DFT results

tetragonal Hf2O12Sr4TiZr (P4/m) by DFT (PBE) (remark: doubtful) → hole mass (harmonic mean over directions) 1.927 m_e
D022 zirconium trialuminide (I4/mmm), (1 0 0) slab, 5.9 Å film by DFT (PBE) → mean distance to the nearest neighbour 2.779 Å, distance between the film's outermost nuclei 4.095 Å, shortest distance between two atoms 2.753 Å